Simulation summary

Crystal, Case, Method, Remark, Result
the reaction Rh(acac)(CO)2* → Rh(acac)(CO)* + CO* on Rh(111) precovered with 3.8 CO per nm², "1.57 nm² cell, acac: acetylacetonate", harmonic transition-state theory on rev-vdW-DF2, "this method missed its lab check on clean surfaces' barriers; may be too fast, as any rise to the separated fragments isn't counted", "base-10 logarithm of the forward reaction rate constant in s⁻¹ at 200 °C 9.4; base-10 logarithm of the forward reaction rate constant in s⁻¹ at 300 °C 10.0; base-10 logarithm of the forward reaction rate constant in s⁻¹ at 400 °C 10.4; log10 of the probability of reaction per impinging gas molecule at 300 °C, provided the layer does not block it 0.0"
surface reaction Ni(CH2CHCH2)2* → Ni(CH2CHCH2)(CH2CCH2)* + H* on the Ni-terminated δ-Ni2Si(100) surface (axes b < a < c), -, harmonic transition-state theory on optB88-vdW//rev-vdW-DF2, the same calculation in rev-vdW-DF2 missed its lab check on barriers, base-10 logarithm of the forward reaction rate constant in s⁻¹ at 200 °C 3.0; base-10 logarithm of the forward reaction rate constant in s⁻¹ at 300 °C 4.7; base-10 logarithm of the forward reaction rate constant in s⁻¹ at 400 °C 6.0
step BH3* + F* → BH2* + HF* on Ir(211) with a preadsorbed F coverage of 12.8 nm⁻², slab cell with a surface area of 1.09 nm², harmonic transition-state theory on r²SCAN+rVV10//rev-vdW-DF2, "the same calculation in rev-vdW-DF2 missed its lab check on clean surfaces' barriers; the layer rearranges into a higher form than its reference, and a lower one may exist", base-10 logarithm of the per-site forward rate constant in s⁻¹ at 200 °C and unit coverages 11.3; base-10 logarithm of the per-site forward rate constant in s⁻¹ at 300 °C and unit coverages 11.7; base-10 logarithm of the per-site forward rate constant in s⁻¹ at 400 °C and unit coverages 11.9
N2O* → NO* + N* on Mo(110) already carrying 10.7 × 10¹⁴ CO/cm², slab cell with a surface area of 1.12 nm², harmonic transition-state theory on optB88-vdW//rev-vdW-DF2, "the same calculation in rev-vdW-DF2 missed its lab check on clean surfaces' barriers; an adsorbed state may be short-lived; the barrier may be too high, as the path starts above the reactants' lowest state", base-10 logarithm of the forward reaction rate constant in s⁻¹ at 200 °C 8.0; base-10 logarithm of the forward reaction rate constant in s⁻¹ at 300 °C 9.0; base-10 logarithm of the forward reaction rate constant in s⁻¹ at 400 °C 9.7
COOH* → CO* + OH* on Al/Ru-terminated RuAl(110), -, harmonic transition-state theory on RPBE//rev-vdW-DF2, the saddle is mainly another motion than the bond's breaking, "base-10 logarithm of the forward reaction rate constant in s⁻¹ at 200 °C 7.5; base-10 logarithm of the forward reaction rate constant in s⁻¹ at 300 °C 8.4; base-10 logarithm of the forward reaction rate constant in s⁻¹ at 400 °C 9.0; log₁₀(k_−1/s⁻¹), reverse step, per site with θ = 1 for each reacting adsorbate, T = 300 °C -4.0"
CHCHCCCH* → C2H2* + CHCC* on Co/Si-terminated CoSi2(110), -, harmonic transition-state theory on r²SCAN+rVV10//rev-vdW-DF2, the same calculation in rev-vdW-DF2 missed its lab check on barriers; the surface itself rearranges, base-10 logarithm of the forward reaction rate constant in s⁻¹ at 200 °C -0.5; base-10 logarithm of the forward reaction rate constant in s⁻¹ at 300 °C 2.0; base-10 logarithm of the forward reaction rate constant in s⁻¹ at 400 °C 3.7
reaction Pt(CH3)3(Cp)* → Pt(CH3)3* + (Cp)* on Si-terminated PtSi(011) (axes b < a < c) precovered with 3.8 N(CH3)2 per nm², slab cell with a surface area of 1.58 nm², harmonic transition-state theory on rev-vdW-DF2, "this method missed its lab check on clean surfaces' barriers; DFT didn't follow the whole path; may be too fast, as any rise to the separated fragments isn't counted", "base-10 logarithm of the forward reaction rate constant in s⁻¹ at 200 °C -0.3; base-10 logarithm of the forward reaction rate constant in s⁻¹ at 300 °C 1.9; base-10 logarithm of the forward reaction rate constant in s⁻¹ at 400 °C 3.4; log10 of the probability of reaction per impinging gas molecule at 300 °C, provided the layer does not block it -12.2"
the reaction C6H6* → CHCHCHCHCHCH* on Pt(111), -, harmonic transition-state theory on optB88-vdW//rev-vdW-DF2, the same calculation in rev-vdW-DF2 missed its lab check on barriers, base-10 logarithm of the forward reaction rate constant in s⁻¹ at 200 °C -6.1; base-10 logarithm of the forward reaction rate constant in s⁻¹ at 300 °C -2.6; base-10 logarithm of the forward reaction rate constant in s⁻¹ at 400 °C -0.2; log10(k_rev/s⁻¹) at 300 °C 6.1; log₁₀ of the surface reaction probability per collision from the gas phase at 300 °C -4.8
the reaction CHOH* → CH* + OH* on Al-terminated Ni2Al3(10-11), -, harmonic transition-state theory on optB88-vdW//rev-vdW-DF2, the same calculation in rev-vdW-DF2 missed its lab check on barriers, "base-10 logarithm of the forward reaction rate constant in s⁻¹ at 200 °C 11.4; base-10 logarithm of the forward reaction rate constant in s⁻¹ at 300 °C 11.8; base-10 logarithm of the forward reaction rate constant in s⁻¹ at 400 °C 12.0; log₁₀(k_−1/s⁻¹), reverse step, per site with θ = 1 for each reacting adsorbate, T = 300 °C -13.5"
reaction Al(acac)Cl* → Al(acac)* + Cl* on Al/Cu-terminated η2-CuAl(001) (axes b < c < a), acac: acetylacetonate, harmonic transition-state theory on r²SCAN+rVV10//rev-vdW-DF2, the same calculation in rev-vdW-DF2 missed its lab check on barriers, "base-10 logarithm of the forward reaction rate constant in s⁻¹ at 200 °C 3.1; base-10 logarithm of the forward reaction rate constant in s⁻¹ at 300 °C 4.8; base-10 logarithm of the forward reaction rate constant in s⁻¹ at 400 °C 5.9; log₁₀(k_−1/s⁻¹), reverse step, per site with θ = 1 for each reacting adsorbate, T = 300 °C 11.0"
the reaction Ta(CH3)NCl2* + H* → TaNCl2* + CH4* on N-terminated ε-TaN(10-11), -, harmonic transition-state theory on r²SCAN+rVV10//rev-vdW-DF2, the same calculation in rev-vdW-DF2 missed its lab check on barriers, "base-10 logarithm of the per-site forward rate constant in s⁻¹ at 200 °C and unit coverages -6.7; base-10 logarithm of the per-site forward rate constant in s⁻¹ at 300 °C and unit coverages -3.3; base-10 logarithm of the per-site forward rate constant in s⁻¹ at 400 °C and unit coverages -0.9; log₁₀(k_−1/s⁻¹), reverse step, per site with θ = 1 for each reacting adsorbate, T = 300 °C -0.3"
step CH3CH2OH* + Cl* → CH3CH2O* + HCl* on Ru(0001) with a preadsorbed Cl coverage of 5.9 nm⁻², slab cell with a surface area of 1.02 nm², harmonic transition-state theory on RPBE//rev-vdW-DF2, -, "base-10 logarithm of the per-site forward rate constant in s⁻¹ at 200 °C and unit coverages -9.5; base-10 logarithm of the per-site forward rate constant in s⁻¹ at 300 °C and unit coverages -5.7; base-10 logarithm of the per-site forward rate constant in s⁻¹ at 400 °C and unit coverages -3.1; log₁₀(k_−1/s⁻¹), reverse step, per site with θ = 1 for each reacting adsorbate, T = 300 °C 4.8"
Al(CH3)2Cl(a) → Al(CH3)2(a) + Cl(a) on Al-terminated Al3Ta(110) predosed to a coverage of 17.9 Ta atoms/nm², slab cell with a surface area of 1.4 nm², harmonic transition-state theory on r²SCAN+rVV10//rev-vdW-DF2, "the same calculation in rev-vdW-DF2 missed its lab check on clean surfaces' barriers; a bond is so stretched that an adsorbate may be little more than its pieces; an adsorbed state may be short-lived; it may split as it lands; no saddle was found on the path; may be too fast, as any rise to the separated fragments isn't counted", base-10 logarithm of the forward reaction rate constant in s⁻¹ at 200 °C 10.1; base-10 logarithm of the forward reaction rate constant in s⁻¹ at 300 °C 10.7; base-10 logarithm of the forward reaction rate constant in s⁻¹ at 400 °C 11.2
reaction Sc(Me-amd)Cp2* → Sc(CH3NC(CH3)NCH2)Cp2* + H* on Al/Sc-terminated Al3Sc(111) precovered with 6.9 CH3 per nm², "2.03 nm² cell, Me-amd: N,N'-dimethylacetamidinate", harmonic transition-state theory on optB88-vdW//rev-vdW-DF2, "the same calculation in rev-vdW-DF2 missed its lab check on clean surfaces' barriers; may be too fast, as any rise to the separated fragments isn't counted", "base-10 logarithm of the forward reaction rate constant in s⁻¹ at 200 °C -5.2; base-10 logarithm of the forward reaction rate constant in s⁻¹ at 300 °C -2.2; base-10 logarithm of the forward reaction rate constant in s⁻¹ at 400 °C -0.1; log10 of the probability of reaction per impinging gas molecule at 300 °C, provided the layer does not block it -13.5"
"TiCl* → Ti* + Cl* elementary step on the (110) facet of Al3Ti (Al termination, 5.7 Al(CH3)/nm² precoverage)", slab cell with a surface area of 1.4 nm², harmonic transition-state theory on RPBE//rev-vdW-DF2, "the layer has a lower arrangement that the search missed; the search may have missed a lower arrangement of the layer; no saddle, and the path may rise further", base-10 logarithm of the forward reaction rate constant in s⁻¹ at 200 °C 3.4; base-10 logarithm of the forward reaction rate constant in s⁻¹ at 300 °C 5.0; base-10 logarithm of the forward reaction rate constant in s⁻¹ at 400 °C 6.1
reaction Co(iPr-dad)2* → Co(CH3CH(CH3)NCHCNCH(CH3)CH3)(iPr-dad)* + H* on Co/Si-terminated CoSi(100) precovered with 3.8 I per nm², "1.56 nm² cell, iPr-dad: 1,4-diisopropyl-1,4-diazabutadiene", harmonic transition-state theory on rev-vdW-DF2, "this method missed its lab check on clean surfaces' barriers; the search may have missed a lower arrangement of the layer; may be too fast, as any rise to the separated fragments isn't counted", base-10 logarithm of the forward reaction rate constant in s⁻¹ at 200 °C 5.5; base-10 logarithm of the forward reaction rate constant in s⁻¹ at 300 °C 6.9; base-10 logarithm of the forward reaction rate constant in s⁻¹ at 400 °C 7.9
the reaction Al(CH2CHCH2)(CH3)2* → Al(CH2CHCH2)(CH3)* + CH3* on Al-terminated NiAl(100), -, harmonic transition-state theory on optB88-vdW//rev-vdW-DF2, the same calculation in rev-vdW-DF2 missed its lab check on barriers, "base-10 logarithm of the forward reaction rate constant in s⁻¹ at 200 °C 8.8; base-10 logarithm of the forward reaction rate constant in s⁻¹ at 300 °C 9.5; base-10 logarithm of the forward reaction rate constant in s⁻¹ at 400 °C 9.9; log₁₀(k_−1/s⁻¹), reverse step, per site with θ = 1 for each reacting adsorbate, T = 300 °C 5.0; log₁₀ of the surface reaction probability per collision from the gas phase at 300 °C 0.0"
the reaction Al(CH3)I2* → Al(CH3)I* + I* on Al/Cu-terminated θ-CuAl2(101), -, harmonic transition-state theory on RPBE//rev-vdW-DF2, the saddle has no imaginary mode on a rigid slab; the saddle is mainly another motion than the bond's breaking, "base-10 logarithm of the forward reaction rate constant in s⁻¹ at 200 °C 12.1; base-10 logarithm of the forward reaction rate constant in s⁻¹ at 300 °C 12.1; base-10 logarithm of the forward reaction rate constant in s⁻¹ at 400 °C 12.1; log₁₀(k_−1/s⁻¹), reverse step, per site with θ = 1 for each reacting adsorbate, T = 300 °C 10.2; log₁₀ of the surface reaction probability per collision from the gas phase at 300 °C -0.1"
"TaSi2(10-12) surface reaction SiH3Cl* → SiH3* + Cl* (Si-terminated slab, 11.8 at./nm² of preadsorbed Si)", slab cell with a surface area of 1.53 nm², harmonic transition-state theory on RPBE//rev-vdW-DF2, "the reactant is unbound in this method, so this means little", base-10 logarithm of the forward reaction rate constant in s⁻¹ at 200 °C 6.0; base-10 logarithm of the forward reaction rate constant in s⁻¹ at 300 °C 7.0; base-10 logarithm of the forward reaction rate constant in s⁻¹ at 400 °C 7.6
elementary step Si3H8* → SiH3SiH2* + SiH3* on NiSi(111) (Ni/Si termination) precovered with 1.9 Cp per nm², slab cell with a surface area of 1.54 nm², harmonic transition-state theory on optB88-vdW//rev-vdW-DF2, the same calculation in rev-vdW-DF2 missed its lab check on clean surfaces' barriers, "base-10 logarithm of the forward reaction rate constant in s⁻¹ at 200 °C 1.4; base-10 logarithm of the forward reaction rate constant in s⁻¹ at 300 °C 3.0; base-10 logarithm of the forward reaction rate constant in s⁻¹ at 400 °C 4.2; log₁₀(k_−1/s⁻¹), reverse step, per site with θ = 1 for each reacting adsorbate, T = 300 °C -10.1; log10 of the probability of reaction per impinging gas molecule at 300 °C, provided the layer does not block it -7.0"
surface reaction PFO_ads → PO_ads + F_ads on single-crystal Co(0001), -, harmonic transition-state theory on optB88-vdW//rev-vdW-DF2, the same calculation in rev-vdW-DF2 missed its lab check on barriers, "base-10 logarithm of the forward reaction rate constant in s⁻¹ at 200 °C 5.9; base-10 logarithm of the forward reaction rate constant in s⁻¹ at 300 °C 7.3; base-10 logarithm of the forward reaction rate constant in s⁻¹ at 400 °C 8.2; log₁₀(k_−1/s⁻¹), reverse step, per site with θ = 1 for each reacting adsorbate, T = 300 °C 6.1"
the reaction SiH3N(CH3)2* → N(CH3)2* + SiH3* on Si-terminated NiSi2(111) precovered with 8.7 Cl per nm², 1.15 nm² cell, harmonic transition-state theory on optB88-vdW//rev-vdW-DF2, "the same calculation in rev-vdW-DF2 missed its lab check on clean surfaces' barriers; the surface itself rearranges; may be too fast, as any rise to the separated fragments isn't counted", "base-10 logarithm of the forward reaction rate constant in s⁻¹ at 200 °C -23.8; base-10 logarithm of the forward reaction rate constant in s⁻¹ at 300 °C -18.0; base-10 logarithm of the forward reaction rate constant in s⁻¹ at 400 °C -13.9; log10 of the probability of reaction per impinging gas molecule at 300 °C, provided the layer does not block it -29.8"
IrCl(CO)3* + H* → Ir(CO)3* + HCl* reaction on Al/Ir-terminated IrAl(110) predosed to 7.8 H per nm², slab cell with a surface area of 1.02 nm², harmonic transition-state theory on optB88-vdW//rev-vdW-DF2, "the same calculation in rev-vdW-DF2 missed its lab check on clean surfaces' barriers; a bond is so stretched that an adsorbate may be little more than its pieces; an adsorbed state may be short-lived; the layer rearranges into a higher form than its reference, and a lower one may exist; may be too fast, as any rise to the separated fragments isn't counted", base-10 logarithm of the per-site forward rate constant in s⁻¹ at 200 °C and unit coverages 0.4; base-10 logarithm of the per-site forward rate constant in s⁻¹ at 300 °C and unit coverages 2.5; base-10 logarithm of the per-site forward rate constant in s⁻¹ at 400 °C and unit coverages 4.0
the reaction SiClI2* → SiI2* + Cl* on Si-terminated C49-TiSi2(021) (axes a < c < b), -, harmonic transition-state theory on r²SCAN+rVV10//rev-vdW-DF2, the same calculation in rev-vdW-DF2 missed its lab check on barriers; the surface itself rearranges; an adsorbate has partly split, base-10 logarithm of the forward reaction rate constant in s⁻¹ at 200 °C 5.6; base-10 logarithm of the forward reaction rate constant in s⁻¹ at 300 °C 6.9; base-10 logarithm of the forward reaction rate constant in s⁻¹ at 400 °C 7.9
bond scission in SiH3CH3* to give CH3* and SiH3* on Si-terminated Mo3Si(110) with a pre-existing I adlayer of 5.9 atoms per nm², slab cell with a surface area of 1.35 nm², harmonic transition-state theory on r²SCAN+rVV10//rev-vdW-DF2, "the same calculation in rev-vdW-DF2 missed its lab check on clean surfaces' barriers; the layer rearranges into a higher form than its reference, and a lower one may exist", "base-10 logarithm of the forward reaction rate constant in s⁻¹ at 200 °C -6.4; base-10 logarithm of the forward reaction rate constant in s⁻¹ at 300 °C -3.7; base-10 logarithm of the forward reaction rate constant in s⁻¹ at 400 °C -1.8; log10 of the probability of reaction per impinging gas molecule at 300 °C, provided the layer does not block it -16.6"